[rVV10] K2NbCl6 in P-3m1, neutral H interstitial, 27-atom cell, from the pure elements: defect formation energy = 0.54 eV
[PBEsol+DMFT] Mg2PbMnO6 in R3, #146, In atom occupying a Mg lattice site (site 1 of 2), substituted fraction x = 1/8: largest lasting moment of a d shell in the paramagnet = 3.069 μB, largest instantaneous moment of a d shell = 3.272 μB
[HSE06] Fe2PtNi in R-3m, (10-10) surface, 5.3 Å film (remark: doubtful: it includes the strain energy of another functional's geometry): surface energy = 1.74 J/m²
[B3LYP] Au4C6Se3S3 in P1 (remark: doubtful: it includes the strain energy of another functional's geometry): energy of mixing from Au2C3S3 and Au2C3Se3 in the P-1 structure = -1.887 meV/atom
[AM05] Y4InS2 in P21/m, #11: density of states within about 0.4 eV of the Fermi level = 0.642 states/eV per atom
[r2SCAN+D3(BJ)-ATM] Ta2NbVO10 in Amm2, #38, neutral missing O atom (site 4 of 6), supercell of 28 atoms: calculated gap between filled and empty levels = 0.541 eV
[SevenNet-0 (machine-learned potential)] Ba2LiAgCu2As4 in P-4m2: volume = 21.6 Å³ per atom
[r²SCAN] BaPd2P in I41/amd, neutral O interstitial, 32-atom cell: largest shift of a host atom = 0.499 Å
[PET-MAD-S 1.6 (machine-learned potential)] Sr2Ca4La in P3m1, #156, neutral missing Ca atom (next to 6 Ca and 6 Sr), relative to the pure elements, supercell of 28 atoms: defect formation energy = 1.01 eV
[PBEsol] L12 PtNi3 in Pm-3m: density of states within about 0.4 eV of the Fermi level = 1.506 states/eV per atom, largest spin moment on one atom = 0.709 μB
[MVS] cubic perovskite SrFeO3 in Pm-3m, #221, Nb atom occupying a Sr lattice site, substituted fraction x = 1/8: density of states within about 0.4 eV of the Fermi level = 0.151 states/eV per atom, net spin moment of the cell = 34.97 μB, largest spin moment on one atom = 3.802 μB
[HSE06] ScIn2AlN4 in P3m1, neutral Al vacancy, 32-atom cell (remark: doubtful: the run may have ended in a false, metastable or unconverged electronic or spin state): calculated widest gap near the Fermi level = 1.239 eV, calculated gap between filled and empty levels = 1.239 eV, net spin moment of the cell = 1 μB, largest spin moment on one atom = 0.533 μB
[r²SCAN] TiTa3Mo4 in P4/mmm, #123, neutral missing Ta atom (site 2 of 3), supercell of 32 atoms: density of states within about 0.4 eV of the Fermi level = 0.938 states/eV per atom
[PBEsol] TaCo2Cu in P4/mmm, #123, neutral missing Co atom, relative to the pure elements, supercell of 32 atoms: defect formation energy = 2.18 eV
[optB88-vdW] Cr2Rh in Fd-3m: density of states within about 0.4 eV of the Fermi level = 0.896 states/eV per atom
[PBEsol] HfPdSi(10-10) surface in P-62m, #189, 18.9 Å thick: work function = 4.25 eV
[HSE06] PdNi2(10-10) surface in P-3m1, #164, 4.5 Å thick (remark: doubtful): work function = 4.43 eV
[HSE06] Cd3Tl2Sb3 in P-1, #2, Se atom occupying a Sb lattice site (next to 3 Cd and 1 Sb), substituted fraction x = 1/12 (remark: doubtful: it includes the strain energy of another functional's geometry): substitution energy = -0.25 eV
[r2SCAN+D3(BJ)] HfSTe in P21/m, neutral Cu interstitial, 24-atom cell: largest shift of a host atom = 0.108 Å
[PBEsol] ScInO3 in R3, #146, Sn atom occupying an In lattice site (site 1 of 2), substituted fraction x = 1/8: substitution energy = 1.13 eV
[HSE12s] Ti7VC2N6 in P1, #1, neutral missing Ti atom (site 6 of 7), supercell of 32 atoms: density of states within about 0.4 eV of the Fermi level = 0.287 states/eV per atom
[HSE06] Y3PtPd2In3(10-10) surface in P-62m, #189, 19.7 Å thick: calculated band gap = 0.00 eV
[r2SCAN+D3(BJ)] InSnTe in R-3m, #166, 2D slab, 1 monolayer: mean distance to the nearest neighbour = 2.814 Å, height between the outermost atoms = 9.221 Å, lattice constant a = 4.451 Å
[HSE06] LaCuHf2N4 in Cmcm, #63, P atom occupying a N lattice site (next to 4 Hf), substituted fraction x = 1/16: calculated widest gap near the Fermi level = 1.016 eV, calculated gap between filled and empty levels = 1.016 eV